Simulation summary

B2GP-PLYP-D3(BJ)//ωB97X-D3(BJ) predicts that gaseous Mo(O)Me⁺ (triplet, cation of: methyloxomolybdenum) (remark: the singlet is spin-contaminated, so the true gap is probably about twice this) has a singlet energy relative to the triplet (without ZPE) of 0.26 eV.
DFT-r2SCAN gives the polar Pca2₁ phase of ZrO₂ with 3.12 cat.% Lu and 3.12 cat.% Nb (fully relaxed at zero stress, one Zr₃₀LuNbO₆₄ special quasirandom structure, uniform switching path that exchanges the polar and spacer layers) (remark: the same calculation in r2SCAN+rVV10 missed its lab check; another path to the same state is lower; real films switch at far lower fields) an intrinsic coercive field from the maximum slope of the switching path, forward of 12.6 MV/cm and an intrinsic coercive field for backward switching, from the steepest slope of the energy path of 12.7 MV/cm.
DD-RSH-CAM gives Sr on Ge's site in α-GeTe [R3m] (remark: this method missed its lab check) a single stable charge state of the dopant of 0.00 e.
rev-vdW-DF2//r2SCAN+rVV10 predicts that the reaction Hf* + 4 F* + CF3COOH(g) → Hf vacancy + HfF3(CF3COO)(g) + HF(g) at a top Hf atom (originally bonded to 6 F) on HfF₄ (100) (1.52 nm² supercell) (remark: r2SCAN+rVV10 missed its lab check on which materials etch) has a ΔE_overall per atom removed of 3.00 eV.
DD-RSH-CAM gives a B_Al center in sapphire (Al₂O₃) a highest stable defect charge state of 4 e and a lowest stable charge state of -2 e.
HSE06 on r2SCAN geometries predicts that an O atom (bonded to 4 In; 3.78 Å from the defect) at interstitial H (charge +1; as a hydroxyl; nearest metals In at 2.6 Å, In at 2.6 Å, In at 2.6 Å, In at 3.1 Å and In at 3.5 Å) in amorphous In2O3 (remark: such values missed their lab check; a learned potential made the glass; the sign means little, as η is near 1) has an oxygen-17 quadrupolar coupling C_Q of 2.44 MHz.
rev-vdW-DF2 predicts that adsorbed cyclo-CH(SiCl₂)CHCHCHCH on the Si-terminated (210) surface of TiSi (indexed with b < c < a) has an adsorbate net charge from Bader charge analysis of -0.79 e, a Δφ on adsorption at 0.97 nm² per adsorbate of -0.20 eV and a largest harmonic frequency of the adsorbed species of 3134 1/cm.
a collision-limit estimate on r2SCAN-D4//PBE0-D3(BJ) predicts that the gas-phase reaction S(NEt2)2 → S(NEt2) + NEt2 (remark: not checked against measurements) has a log10 k∞ (s⁻¹), upper bound, 200 °C of 2.2, a log10 k∞ (s⁻¹), upper bound, 300 °C of 5.4 and a log10 k∞ (s⁻¹), upper bound, 400 °C of 7.6.
r2SCAN + Boltzmann transport gives fcc Rh(111) with an ordered (1×1) H monolayer (primitive surface unit cell) (remark: this method missed its lab check; the layer's order was imposed; the layer has no moiré or disorder to scatter from) a 1 − p, with p the Fuchs specularity parameter (0 for specular reflection) of 0.571 and a slope of film resistivity versus inverse thickness per surface, thick-film limit of 2.96 μΩ cm nm.
r2SCAN (VASP) predicts that B substituting for Al at an intrinsic stacking fault (ISF) on (111) in AlSb [F4̄3m] (charge state 0) (remark: not checked against measurements; no larger than its uncertainty) has a change in the fault energy per 1% of sites (of the Al sites, estimated for a dilute random solution) of 0.0 mJ/m².
optB88-vdW on rev-vdW-DF2 geometries predicts that an ordered monolayer of the phosphonic acid C12H27O3P (R-PO(OH)2 → RPO3H* + ½ H2, R = dodecyl) on clean Ag(111) (4.63 × 10¹⁴ molecules/cm², 1 per cell) (remark: not checked against measurements) has a reaction energy per molecule relative to the uncoated surface and gas-phase molecules (negative = favorable) of -2.54 eV.
transition-state theory on optB88-vdW//r2SCAN+rVV10 gives the reaction BuCCH → C6H10(HO)* (in which the surface's Si-O bond parts, with what it took from the surface in brackets; BuCCH = 1-hexyne) on amorphous SiO₂ with 4.1×10¹⁴ OH/cm² (1.45 nm² supercell, gas pressure 10 Pa) (remark: r2SCAN+rVV10 missed its lab check on sticking probabilities; one patch of a glass that a learned potential made; the slab has a lower form; with estimated vibrations) a log10 k_fwd (k_fwd in s⁻¹, adsorbed reactant) at 250 °C of -10.1.
DFT-r2SCAN predicts that polar orthorhombic (space group No. 29) HfO₂ co-substituted with La (6.25% of cation sites) and Gd (6.25% of cation sites) plus compensating O-site vacancies (3.12% of O sites) (stress-free, one Hf₂₈La₂Gd₂O₆₂ SQS, homogeneous ferroelectric reversal along the tetragonal-mediated path) (remark: the same calculation in r2SCAN+rVV10 missed its lab check; includes an atom's hop to another site; real films switch at far lower fields) has an intrinsic coercive field from the maximum slope of the switching path, forward of 10.0 MV/cm and an intrinsic coercive field for backward switching, from the steepest slope of the energy path of 9.7 MV/cm.
r2SCAN+rVV10 predicts that one H2O molecule in TiO₂ in the amorphous state (saddle-point configuration at one amorphous cell's Ti5O5 ring bottleneck, nearest atom 1.4 Å from the center in the gas-free matrix, minimum penetrant–matrix distance H–O 1.41 Å) (remark: a learned potential made the glass; bonds of the glass change; for the intact gas, which may also react with the glass) has a 7th highest harmonic vibrational wavenumber of the guest in the rigid glass of 510 1/cm and a 8th highest harmonic vibrational wavenumber of the guest in the rigid glass of 340 1/cm.
DFT-HSE06 gives Ge on Si's site next to a vacancy of Si in diamond cubic Si [Fd-3m] (in its lowest form at each charge) (remark: the spin is unsure) a CTL (0/-1) referenced to the valence band edge, cell volume changed hydrostatically by -1.5% of 0.847 eV, a CTL (0/-1) referenced to the valence band edge, cell volume changed hydrostatically by +1.5% of 0.816 eV, a (0/-1) transition level above the valence band maximum under +2% biaxial (001) in-plane strain, for the lowest-energy orientation of 0.684 eV, an ε(0/-1) − E_VBM for the lowest-energy orientation under [110] uniaxial stress at -1% strain of 0.726 eV and an ε(0/-1) − E_VBM for the lowest-energy orientation under [110] uniaxial stress at +1% strain of 0.797 eV.
LAK on r2SCAN geometries predicts that a Ga atom (bonded to 6 O at 1.86 to 2.15 Å) in amorphous In-Ga oxide (In:Ga = 1:1) (defect-free, quenched sample 3) (remark: such values missed their lab check; a learned potential made the glass) has a ⁷¹Ga quadrupolar coupling constant C_Q of -24.0 MHz.
transition-state theory on r2SCAN+rVV10 gives the reaction [C5H7O2]* + Hf(NMe2)4 → NMe2* + [C5H7O2]Hf(NMe2)3* (Hf(NMe2)4 = tetrakis(dimethylamido)hafnium) at a full inhibitor layer of acetylacetone (enol) (bound by Hacac → C5H7O2* + ½ H2; 2.7 per nm²) on bare W(110) (1.48 nm² cell, gas at 10 Pa) (remark: not checked against measurements; from a constrained structure, not a true saddle; with estimated vibrations) a log10 of the attempt frequency for reaction from the adsorbed state in s⁻¹ at 250 °C of 8.5 and a log10 k_fwd (k_fwd in s⁻¹, adsorbed reactant) at 250 °C of -20.2.
DFT-r2SCAN predicts that a-In-Ga-Zn-O (In:Ga:Zn = 2:1:1) containing an H_i defect (171-atom supercell, sample 2, EF at the CBM, referenced to ½H₂) (remark: a learned potential made the glass; the activation energy is too high, to judge by measurements) has a ΔEf(min) + ΔEm(long-range) for charge state +1 of -0.09 eV.
scalar-relativistic CCSD(T) predicts that an isolated pair of neutral Xe and Pt atoms (lowest electronic state found, relative to the separate atoms) (remark: not checked against measurements) has a potential energy of interaction with the atoms 0.45 Å apart of 6222.6 eV, a potential energy of interaction with the atoms 0.5 Å apart of 4504.1 eV, a potential energy of interaction with the atoms 0.6 Å apart of 2524.7 eV, a potential energy of interaction with the atoms 0.7 Å apart of 1464.3 eV, a potential energy of interaction with the atoms 0.8 Å apart of 880.4 eV and a potential energy of interaction with the atoms 1 Å apart of 349.3 eV.
ωB97M-V/SMD//B3LYP-D4 with 12 explicit outer waters predicts that [CoF(H₂O)₅]⁺(aq) + F⁻(aq) ⇌ [CoF₂(H₂O)₄](aq) + H₂O (remark: this method missed its lab check; the method's mean absolute error on like measurements is 1.8 log units) has a common logarithm of the equilibrium binding constant at 25 °C of -2.1 and a standard reaction Gibbs energy at 25 °C of 12.1 kJ/mol.
rev-vdW-DF2 predicts that BO adsorbed on Si-terminated NbSi2(10-12) (remark: this method missed its lab check) has a formation energy relative to BH₃(g), H₂O(g) and H₂(g) of -1.96 eV.
PBEsol + dilute-defect thermodynamics gives V vacancy in Al3V [I4/mmm] (D022 structure) (remark: the same calculation in r2SCAN missed its lab check on diffusion in compounds) an effective formation energy at 300 °C in the stoichiometric crystal of 1.26 eV, an apparent activation energy of defect formation at 300 °C for a 0.2 at.% Al excess of 0.00 eV and an apparent activation energy of defect formation at 300 °C for a 0.2 at.% V excess of 2.21 eV.
ωB97M-V/SMD//B3LYP-D4 with no outer waters gives the aqueous conversion of [NiCl2(OH)(H2O)3]⁻ (octahedral, triplet) to [NiCl2(OH)(H2O)]⁻ (tetrahedral, triplet) (atom balance closed with H2O(liq)) (remark: not checked against measurements) a ΔG° at 25 °C of 0.4 kJ/mol.
r2SCAN-D4//ωB97X-D3(BJ) predicts that AlH(SiH₃)⁻ formation by electron attachment to gas-phase AlH₂(SiH₃) with loss of a neutral hydrogen atom (remark: not checked against measurements) has a thermodynamic energy threshold E_thr at 0 K of 1.96 eV.
RPBE//rev-vdW-DF2 gives the elementary step Si(CH₃)₃(OH)* + * → Si(CH₃)₂(OH)* + CH₃* on Ru(0001) an intrinsic activation energy of the surface step, from the adsorbed reactant of 1.25 eV and an ETS relative to the gas-phase reactant of 1.34 eV.
DD-r2SCAN predicts that Cr on B's site in BN [F-43m] (in its lowest form at each charge) (remark: not checked against measurements) has an algebraically smallest eigenvalue of Pij, the elastic dipole tensor, in the 0 charge state (positive if the crystal expands) of 21.5 eV, an intermediate principal elastic dipole component, charge 0 (sign convention: positive = expansive) of 23.1 eV and an elastic dipole tensor, max. principal value (q = 0, > 0 for expansion) of 35.7 eV.
DFT-HSE06 predicts that a Taᵢ center in zinc-blende AlP (remark: a lower state may be missing; this method missed its lab check on levels) has a PL FWHM (300 K, hole capture, initial charge +1) of 0.26 eV.
LAK on r2SCAN geometries gives an O atom (bonded to 1 Ga and 2 Zn; 3.27 Å from the defect) at interstitial H (charge -1; as H on metal; nearest metals Ga at 1.5 Å, Ga at 2.8 Å, Zn at 3.0 Å, Ga at 3.1 Å and Zn at 3.7 Å) in low-density non-crystalline InGaZnO₄ (mass density 5.24 g/cm³) (remark: such values missed their lab check; a learned potential made the glass; usually not the lowest form at this charge) an oxygen-17 quadrupolar coupling C_Q of 4.41 MHz.
scalar-relativistic r2SCAN gives an isolated pair of neutral Kr and Rh atoms (lowest electronic state found) an ε_HOMO(R = 1.3 Å) of -5.17 eV, an ε_HOMO(R = 1.4 Å) of -5.04 eV, an ε_HOMO(R = 1.5 Å) of -4.95 eV, an ε_HOMO(R = 1.6 Å) of -4.86 eV, an ε_HOMO(R = 1.8 Å) of -4.84 eV and an ε_HOMO(R = 2 Å) of -4.28 eV.
DFT-r2SCAN gives a V_Hf center in HfSi [Pnma] (remark: not checked against measurements; a lower path may exist) a pressure derivative of the migration enthalpy, ∂Hm/∂p, for hops along c of 9.7 Å^3, an effective attempt frequency from the Vineyard formula, c direction of 13 THz and a magnitude of the imaginary frequency at the saddle point along c of 2.4 THz.
r2SCAN+rVV10 gives benzaldehyde adsorbed on TiN(111), with a full layer of O in the places of the next N, and H on one O in three (non-dissociative adsorption, θ = 1.08 nm⁻²) (remark: an idealized termination; a bond of the surface opens) a Q_Bader(adsorbate), net of -0.86 e and an adsorption-induced work function change of 0.76 eV.
PBEsol on r2SCAN geometries predicts that Co diffusing by the vacancy mechanism in HfN [Fm3̄m] (replacing nitrogen, with a nitrogen-site vacancy as its partner) (remark: the same calculation in r2SCAN missed its lab check) has a diffusion activation energy at constant vacancy concentration of 2.84 eV.